r²SCAN+SOC predicts that Ga4Al2PSb5 in P3m1 has a formation energy of -0.26 eV per atom.

DFT (r2SCAN) gives Ti2NbBi in P4/mmm a formation energy of -0.18 eV per atom.

hybrid DFT (HSE06) gives Mg6ZnO7 in I4/mmm (remark: doubtful: it includes the strain energy of another functional's geometry) a formation energy of -2.65 eV per atom.

vdW-DF2 predicts that Hf3Pd3Cu2AuIn3 in Imm2 has a formation energy of -0.34 eV per atom.

hybrid DFT (HSE06) predicts that Cd5S2SeTe2 in R3m has a formation energy of -0.67 eV per atom.

PET-MAD-S 1.6 (machine-learned potential) gives MgP3 in R-3m a formation energy of -0.21 eV per atom.

DFT (LDA) predicts that Li9NSe3 in Pm-3m (remark: doubtful: it includes the strain energy of another functional's geometry) has a formation energy of -1.15 eV per atom.

OFR2 predicts that Ti4InC2P in P-6m2 has a formation energy of -0.97 eV per atom.

DFT (r2SCAN) gives In2GaBi3 in I-4m2 a formation energy of -0.05 eV per atom.

DFT (PBEsol) gives CaYSe2 in R-3m a formation energy of -1.95 eV per atom.

PET-MAD-S 1.6 (machine-learned potential) predicts that In4Ga2P3As3 in Pmm2 has a formation energy of -0.39 eV per atom.

DFT (r2SCAN) gives Ba4ZnAu in P4/mmm a formation energy of -0.27 eV per atom.